With r²SCAN, we obtain for P bound to a monovacancy in W in No. 223 (most stable of the nonequivalent W vacancy sites, P neighboring 10 W) a vibrational energy ħω of P in the fixed host (lowest of three modes) of 17 meV, a vibrational energy ħω of P in the fixed host (middle of three modes) of 25 meV and a vibrational energy ħω of P in the fixed host (highest of three modes) of 48 meV.